1. 4H-SiC (space group P63mc), Mg on Si's site next to N on C's site, in its lowest form at each charge: r2SCAN meta-GGA (remark: not checked against measurements) V$_{rel}$ (q = 0) 4.2 Å³, slope of the defect formation energy versus biaxial strain in the (001) plane (tensile positive) for charge state 0 -105 meV/%, strain derivative of the defect formation energy for uniaxial stress along [100] (tensile strain positive), charge state 0, minimum over defect orientations -70 meV/%, rate of change of the formation energy with uniaxial-stress tensile strain along [100], q = 0, highest value over orientations 15 meV/%
2. P42/nmc tetragonal Hf$_{0.75}$Zr$_{0.25}$O$_{2}$, Sc on 12.5% of cation sites, compensating O vacancies on 3.12% of O sites, cell and ions relaxed to zero stress, single Hf$_{21}$Zr$_{7}$Sc$_{4}$O$_{62}$ SQS cell: HSE06 hybrid DFT (remark: not checked against measurements; the tetragonal cell is distorted, and is tetragonal only on average) pseudocubic lattice parameter, shortest axis 5.072 Å, intermediate-length cell edge in the pseudocubic setting 5.074 Å, longest edge of the pseudocubic cell 5.140 Å
3. free-standing ZrO$_{2}$ slab (parent phase: tetragonal P42/nmc, orientation: (110), cation layers: 8), indexing cell: 3.6 × 3.6 × 5.2 Å, surface substitution: O → 2 F, count on each face: 2 per 26 Å² cell: r²SCAN on r²SCAN+rVV10 geometries (remark: not checked against measurements; the bare film is only metastable; it may have no barrier to the lower form; only metastable) reaction energy relative to the bare film per O replaced by 2 F, consuming HF and releasing H$_{2}$O (negative if favorable) -2.684 eV
4. an O vacancy with added N near the interface of amorphous HfO2 on amorphous SiO2, 2.7 Å into the amorphous HfO2 from interface 1: TASK (remark: one site in one model; the glass itself may hold the carrier; the defect moves or rebonds away from this site; includes a wider rearrangement of the stack; the same calculation in HSE06 missed its lab check) (+4/+3) charge transition level above the VBM of amorphous HfO$_{2}$ 0.57 eV
5. trigonal LiNbO$_{3}$, Cl at an interstitial site: HSE06 hybrid DFT (remark: a lower state may be missing; the guest may have taken a host atom's site; an unsure finite-size correction; the host's gap is unsure; this method missed its lab check) transition level (+3/+5) above E$_{v}$ 1.58 eV, transition level (+3/+5) below E$_{c}$ 3.55 eV
6. gaseous NbO(OiPr)2, name: diisopropoxooxoniobium: ωB97M-V//ωB97X-D3(BJ) (remark: not checked against measurements) adiabatic electron affinity E$_{ea}$ 0.92 eV
7. zinc-blende ZnS(110) surface at a H$_{2}$S coverage of one per top Zn, with one third of the H$_{2}$S present as SH + H, reaction S-H* + TiCl4 → S-TiCl3* + HCl (first ligand exchange), 1.22 nm² supercell: rev-vdW-DF2//r²SCAN+rVV10 (remark: r2SCAN+rVV10 missed its lab check on barriers; the reference surface relaxed to a lower form) transition-state energy relative to the adsorbed state 0.73 eV, E$_{TS}$ relative to separated reactants 0.19 eV, ΔE‡_rev (adsorbed products) 0.34 eV, overall reaction barrier, maximum energy rise from any state to a subsequent state, including product desorption 0.73 eV
8. (101) surface of α-cristobalite SiO$_{2}$ with 4.9 Q³ silanols per nm², reaction O-H* + In(acac)3 → O-In(acac)2* + Hacac (first ligand exchange), cell area 1.63 nm²: r²SCAN+rVV10 ΔZPE (adsorbed reactants → transition state) -0.11 eV, zero-point energy of the transition state relative to that of the isolated reactants -0.10 eV, zero-point correction to the adsorption energy of the unreacted molecule 0.01 eV, ZPE contribution to ΔE$_{rxn}$ (separated products relative to separated reactants) 0.00 eV
9. (111)-stacked superlattice of perovskite-structured BaTiO$_{3}$ and CaTiO$_{3}$, alternating 3 and 1 cation layers, zero stress, P1, pseudocubic a ≤ b ≤ c, monodomain at 0 K, clamped: r²SCAN+rVV10 with PBEsol's Born charges and ε∞ (remark: this method missed its lab check; the cell is polar, so this may be a frozen ferroelectric's response) smallest eigenvalue of the static dielectric tensor 25.0, middle eigenvalue of ε$_{static}$ 180, static dielectric constant ε$_{s}$ (largest principal component) 358
10. the aqueous oxidation of the Si-Ge bond of SiH2(GeH3)-GeH3 (a cluster model of SiGe) by HO2⁻, 1 further explicit water, etchant at 1 mol/L, multistep oxidation: PBE0-D3(BJ)/SMD//B3LYP-D4 (remark: this method missed its lab check; with so few waters the barrier may be far off; ωB97M-V's barriers for Ge and SiGe are far above those from measured etch rates) ΔG‡ at 25 °C (maximum rise in G from the reactants or any prior minimum) 36.0 kJ/mol, log10 of the Eyring rate constant per bond (s⁻¹) at 25 °C and 1 M etchant 6.5
11. α-AlF3(01-12) at its fivefold site, ligand transfer F* + SiCl3(CH3) → Cl* + SiFCl2(CH3), which hands Cl to a top Al atom (originally bonded to 5 F), 1.92 nm² cell: RPBE//r²SCAN+rVV10 (remark: not checked against measurements; the ligand ends on another atom) ΔE$_{rxn}$ (separated reactants → separated products) -0.03 eV, desorption energy of the product molecule -0.83 eV
12. cubic TaC (space group Fm-3m, cubic), I at an interstitial site, most stable configuration, I on the site of a displaced C atom, 6 Ta and 12 C neighboring I, host C left off lattice positions: r2SCAN meta-GGA lowest of the three local vibrational mode energies of I (host atoms fixed) 25 meV, I vibrational energy ħω (middle of three modes, frozen host lattice) 28 meV, highest vibrational mode energy ħω of I (host atoms fixed) 30 meV